Cu$_{5}$Pt$_{7}$ (space group Pmm2), cobalt substitutional on platinum (site 5 of 5), dopant: Co, 4.76% by r2SCAN (remark: doubtful) => total magnetic moment per cell 2.975 Bohr magnetons
Au$_{3}$CuIn, (100)-oriented film, film thickness ~8 Å, plane indexed on the ordered lattice, Sn replacing the outermost In atoms by LDA => theoretical band gap 0.00 eV
CsNa2As (space group Pmmn), neutral As vacancy, 32-atom cell, from the pure elements by r²SCAN+D3(BJ) => formation energy 3.32 eV
GeIn$_{2}$MgO$_{6}$ (space group R3), nitrogen substitutional on oxygen (site 2 of 2), 1-in-24 replacement by HSE06 => theoretical largest spacing between adjacent energy levels near the Fermi level 2.532 eV, theoretical gap between the highest occupied and lowest unoccupied levels 2.532 eV, total magnetic moment per cell 1 Bohr magnetons, max. atomic spin moment m$_{s}$ 0.682 Bohr magnetons
Ca$_{2}$RuSi$_{2}$ (space group C2/m), gallium substitutional on silicon (3-fold site), 1-in-12 replacement by SevenNet-l3i5 (machine-learned potential) => energy of substitution 0.63 eV
Sr2ZnWO6 (space group I4/m) by HSE12s => theoretical min. direct gap 5.000 eV
ordered Ta$_{0.5}$Nb$_{0.5}$C (space group P2/m), neutral niobium vacancy (site 2 of 2), 24-atom supercell, elemental reference states by PET-OMat-S (machine-learned potential) => formation energy 3.85 eV
InIr$_{2}$Zr (space group I4/mmm), tin substitutional on indium, 1-in-8 replacement by r2SCAN => energy of substitution 0.06 eV
CsCuSe$_{3}$Zr (space group Cmcm), antimony substitutional on selenium (6-fold site), 1-in-18 replacement by r2SCAN => theoretical largest spacing between adjacent energy levels near the Fermi level 0.374 eV, theoretical gap between the highest occupied and lowest unoccupied levels 0.000 eV
Rh$_{3}$Sn$_{2}$Y (space group P6mm), zinc substitutional on tin, 1-in-12 replacement by r2SCAN => length of lattice vector a 5.670 Å, c 4.194 Å, average bond length at the dopant site (6 nearest neighbors) 2.635 Å, change in average atomic volume -0.925 %
CoPt3 (space group R-3m), (11-20) surface, 8.2 Å film by r2SCAN => near-Fermi-level density of states (DOS, window half-width ≈ 0.2 eV) 0.958 states/eV per atom, spin polarization near the Fermi level -42.23 %, max. atomic spin moment m$_{s}$ 2.291 Bohr magnetons
TaW2Mo5 (space group P42/mmc) by rev-vdW-DF2 (remark: doubtful: it includes the strain energy of another functional's geometry) => formation energy from the elements -0.07 eV atom⁻¹